Simulation summary

r2SCAN meta-GGA predicts that Fe diffusion by exchange with a vacancy in orthorhombic MoN [Pnma] (on Mo's site, paired with a vacancy of Mo, axes b < c < a) has a Bader charge of Fe in the lowest-energy configuration of 1.26 e, a magnetic moment of Fe in the lowest-energy state of 3.31 Bohr magnetons, a ΔV_rel (ground state) of -6.1 Å³, a minimum Fe-N distance in the ground state of 2.07 angstrom and a minimum Fe-Mo distance in the ground state of 2.61 angstrom.
r2SCAN meta-GGA gives Fe on C's site in Ta2C [P-3m1] a Bader charge on Fe of -1.34 e, a local magnetic moment on Fe of 1.12 Bohr magnetons, a V_rel of 10.4 Å³ and a nearest Fe–Ta separation of 2.30 angstrom.
r2SCAN meta-GGA gives a Fe-on-Zr substitution in cubic ZrN [Fm3̄m] a Bader charge on Fe of 1.07 e, a local magnetic moment on Fe of 3.22 Bohr magnetons, a V_rel of -3.3 Å³ and a nearest Fe–N separation of 2.31 angstrom.
DFT (PBEsol) gives FeNi [P4/mmm] (L10 structure) an iron (Fe) Bader charge on the site next to 4 Fe and 8 Ni of 0.24 e, a nickel (Ni) Bader charge on the site next to 4 Ni and 8 Fe of -0.24 e, a Fe site magnetic moment of 2.52 Bohr magnetons and a Ni site magnetic moment of 0.68 Bohr magnetons.
r2SCAN meta-GGA predicts that an Fe atom inserted into amorphous Al₂O₃ (charge +1, mean over cells' lowest sites) (remark: a learned potential made the glass) has a Bader charge on the Fe atom of 0.79 e and a total magnetisation of 3 Bohr magnetons.